Computed values

With r2SCAN-L, we obtain for Mg6Zn2N [Fm-3m] a density of electronic states g(E) within roughly 0.2 eV on either side of the Fermi level of 0.328 states/eV per atom.
Calculations on PtAu3 [C2/m] with HISS+SOC yield a density of electronic states g(E) within roughly 0.2 eV on either side of the Fermi level of 0.295 states/eV per atom and a mean Fermi speed of 9.348 10⁵ m/s.
Calculations on Ir2Rh2Cu [Cm] (at 10 GPa) with r2SCAN+SOC yield a density of electronic states g(E) within roughly 0.2 eV on either side of the Fermi level of 0.921 states/eV per atom.
With LDA, we obtain for AuPbBi [F-43m] (on the lattice of AuSnBi) a density of electronic states g(E) within roughly 0.2 eV on either side of the Fermi level of 0.384 states/eV per atom and a mean Fermi speed of 8.490 10⁵ m/s.